C-type Sc2O3, nitrogen dopant on an oxygen site (NO), total magnetic moment 1 μB for q = +4 and 2 μB for q = +3, metastable configuration at q = +3; DD-r²SCAN (remark: it has rearranged away from the named sites; one charge is never the lowest (negative U); such values missed their lab check); energy released on relaxing charge state +4 from the equilibrium geometry of charge state +3 to its own: 1.20 eV; Huang–Rhys S of the final charge state +4 after a vertical transition at the geometry of charge state +3: 27; ħΩ (charge +4, +4/+3 configuration coordinate): 39 meV; energy released on relaxing charge state +3 from the equilibrium geometry of charge state +4 to its own: 1.19 eV; Huang–Rhys S of the final charge state +3 after a vertical transition at the geometry of charge state +4: 26; ħΩ (charge +3, +4/+3 configuration coordinate): 40 meV
beta-Ga2O3 (C2/m), selenium dopant on an oxygen site (SeO), at the O site with 3 Ga neighbors (average distance 1.91 Å), spin moment 1 μB in the +3 charge state and 0 μB in the +2 charge state; DFT (r2SCAN) (remark: one charge is never the lowest (negative U); from an extrapolated curve; such values missed their lab check); energy released on relaxing charge state +3 from the equilibrium geometry of charge state +2 to its own: 0.86 eV; Huang–Rhys S of the final charge state +3 after a vertical transition at the geometry of charge state +2: 31
rutile SnO2, sulfur dopant on an oxygen site (SO), total magnetic moment 1 μB for q = +5 and 0 μB for q = +4; DFT (r2SCAN) (remark: one charge is never the lowest (negative U); the same atoms are lower as another defect; it has rearranged away from the named sites; an unsure charge correction; one charge would lose its carrier to a band; from an extrapolated curve; such values missed their lab check); energy released on relaxing charge state +5 from the equilibrium geometry of charge state +4 to its own: 1.24 eV; Huang–Rhys S of the final charge state +5 after a vertical transition at the geometry of charge state +4: 59
diamond cubic Si, antimony–bismuth defect pair (SbSi–BiSi), total magnetic moment 0 μB for q = +2 and 1 μB for q = +1; DD-r²SCAN (remark: the pair isn't bound at some charges; such values missed their lab check); energy released on relaxing charge state +2 from the equilibrium geometry of charge state +1 to its own: 0.04 eV; Huang–Rhys S of the final charge state +2 after a vertical transition at the geometry of charge state +1: 2.4; ħΩ (charge +2, +2/+1 configuration coordinate): 15 meV; energy released on relaxing charge state +1 from the equilibrium geometry of charge state +2 to its own: 0.03 eV; Huang–Rhys S of the final charge state +1 after a vertical transition at the geometry of charge state +2: 2.2; ħΩ (charge +1, +2/+1 configuration coordinate): 14 meV